At the r²SCAN molecular dynamics level, the recoil ejection of Ga(OH) from the surface of GaN(0001), with OH on three in four of the top Ga atoms and H2O on the rest (kick along the outward normal to the group Ga(OH) as a whole, which has 3 Ga-N bonds to the surface and whose Ga lies 2.34 Å below the highest atom, 1.05 nm² cell at 0 K, one trajectory after a recoil of 11.01 eV) shows a largest force drawing Ga(OH) back toward the surface of 5.90 eV/Å, a Δz(Ga(OH)) at peak force of 1.02 angstrom, a Ga(OH) desorption angle, measured from the normal as it comes clear of 26 degrees, a lateral center-of-mass kinetic energy of Ga(OH) upon detachment from the surface of 0.15 eV, an E_kin (rot. + vib.) of the outgoing Ga(OH) as it escapes the surface of 0.33 eV and a substrate kinetic energy as Ga(OH) escapes from the surface of 2.05 eV.